Simulation summary

| Crystal | Symmetry | System | Theory | Remark | Result |
|---|---|---|---|---|---|
| (100) MnFeCoNi surface | No. 119 | 6.9 Å slab | PBEsol | doubtful | density of states within about 0.2 eV of the Fermi level 1.194 states/eV per atom; spin polarisation near the Fermi level -34.90 %; largest spin moment on one atom 3.476 μB |
| (100) BaInP surface | No. 129 | 11.3 Å slab | GAM | - | density of states within about 0.2 eV of the Fermi level 0.349 states/eV per atom |
| La2Ru2Ga2C | - | (100)-oriented film, film thickness ~13 Å, plane indexed on the ordered lattice, Si replacing the outermost Ga atoms | r2SCAN | - | density of states within about 0.2 eV of the Fermi level 0.690 states/eV per atom |
| (110) Ta4Mo5 surface | No. 139 | 20.3 Å slab | rev-vdW-DF2 | - | density of states within about 0.2 eV of the Fermi level 0.689 states/eV per atom |
| (11-20) Ti2AlC surface | No. 160 | 9.1 Å slab | LDA | - | density of states within about 0.2 eV of the Fermi level 0.765 states/eV per atom |
| (001) NpS2 surface | No. 129 | 22.4 Å slab | r2SCAN | - | density of states within about 0.2 eV of the Fermi level 0.663 states/eV per atom; spin polarisation near the Fermi level 72.09 %; largest spin moment on one atom 3.594 μB |
| La6In2Al | P-62m | (10-10) surface, 14.6 Å film | HSE06 | - | density of states within about 0.2 eV of the Fermi level 1.082 states/eV per atom |
| (100) AuCu2SiS4 surface | No. 121 | 5.4 Å slab | r²SCAN+SOC | - | density of states within about 0.2 eV of the Fermi level 0.854 states/eV per atom |
| Fe2Sb3 | No. 167 | - | SCAN+rVV10 | - | density of states within about 0.2 eV of the Fermi level 0.667 states/eV per atom; spin polarisation near the Fermi level -28.29 %; largest spin moment on one atom 1.476 μB |
| (10-11) BaCa2Mg2Sn2 surface | No. 166 | 4.3 Å slab | HSE06 | - | density of states within about 0.2 eV of the Fermi level 0.429 states/eV per atom |
| PdIn4 | P4/nbm | (101) surface, 4.3 Å film | rMS-RPBEl | - | density of states within about 0.2 eV of the Fermi level 0.401 states/eV per atom |
| (10-10) ScZrIn surface | No. 194 | 17.3 Å slab | vdW-DF2 | doubtful: the cells may differ in a second way, such as a distortion that only some of them made, so their differences needn't come from the stated change | density of states within about 0.2 eV of the Fermi level 1.194 states/eV per atom |
| (100) Ca2Pd2Ag surface | No. 71 | 8.9 Å slab | OFR2 | - | density of states within about 0.2 eV of the Fermi level 0.314 states/eV per atom |
| (110) TaWCr2 surface | No. 225 | 8.6 Å slab | HSE06 | - | density of states within about 0.2 eV of the Fermi level 0.637 states/eV per atom |
| (110) TaAu5 surface | No. 12 | 8.3 Å slab | r²SCAN+D3(BJ)-ATM | - | density of states within about 0.2 eV of the Fermi level 0.480 states/eV per atom |
| (100) disilicon carbide surface | No. 119 | 8.1 Å slab | PBEsol | - | density of states within about 0.2 eV of the Fermi level 0.194 states/eV per atom |
| (11-20) ScCo2ZnGe2 surface | No. 164 | 7.9 Å slab | r2SCAN | - | density of states within about 0.2 eV of the Fermi level 0.742 states/eV per atom |
| Rh2Ni3 | - | (001)-oriented film, approx. thickness: 13 Å, orientation: {110} (parent cubic basis), substitution: Cu for outermost Ni | vdW-DF-cx | - | density of states within about 0.2 eV of the Fermi level 1.665 states/eV per atom; spin polarisation near the Fermi level -0.88 %; largest spin moment on one atom 0.384 μB |
| Sc3Ru2Au | No. 123 | - | PBEsol | - | density of states within about 0.2 eV of the Fermi level 0.398 states/eV per atom; shear modulus (Hill average) 57.81 GPa; Young's modulus (Hill average) 152.8 GPa; elastic constant C11 240.3 GPa; elastic constant C12 103.0 GPa; elastic constant C13 99.91 GPa |
| RuN2 | Pnnm | (001) surface, 6.7 Å film | LDA | - | density of states within about 0.2 eV of the Fermi level 0.495 states/eV per atom |
| (100) Zr2Ti2BiSb surface | No. 107 | 6.0 Å slab | r2SCAN | - | density of states within about 0.2 eV of the Fermi level 1.347 states/eV per atom |
| Pd2AsTe | P-6m2 | (11-20) surface, 9.9 Å film | HSEsol | doubtful | density of states within about 0.2 eV of the Fermi level 0.352 states/eV per atom |
| SrCu2AsSb | P4/nmm | - | LDA | - | density of states within about 0.2 eV of the Fermi level 0.379 states/eV per atom |
| (100) Sr2CoTcO6 surface | No. 87 | 10.9 Å slab | PBEsol | not the ground state | density of states within about 0.2 eV of the Fermi level 0.455 states/eV per atom; spin polarisation near the Fermi level -96.65 %; largest spin moment on one atom 2.276 μB |